formula  system  functional  Hirshfeld charge of the vanadium atom [e]  Hirshfeld charge on the Cp ligand [e]  sum of Hirshfeld atomic charges over the OH ligand [e]  Hirshfeld ρ_s(V)  cyclopentadienyl ligand spin population from Hirshfeld analysis  Hirshfeld spin population on the hydroxo ligand
gaseous VCp(OH)  name: (cyclopentadienyl)(hydroxo)vanadium  ωB97X-D3(BJ)  0.29  -0.06  -0.23  2.78  0.20  0.02